DFT results

KNa11 (space group P6/mmm)
functional: DFT (r2SCAN)
real permittivity ε′ at 633 nm: -7.9
imaginary part of the dielectric function at 633 nm: 0.49

PdPt2Al2 (space group P4/mbm)
functional: DFT (r2SCAN)
reflectivity for light of wavelength 450 nm: 53 %
reflectivity for light of wavelength 550 nm: 54 %
reflectivity for light of wavelength 633 nm: 55 %
reflectivity for light of wavelength 650 nm: 55 %

Ca3Ti5O12 (space group C2/c)
functional: r2SCAN+U
volume per atom: 12 A^3/atom

Fr2LiGdBr6 (space group Fm-3m)
functional: r2SCAN+rVV10
E_hull: 0.0 meV atom⁻¹
calculated density: 5.34 g/cm3
ΔE_f with SOC: -2.059 eV atom⁻¹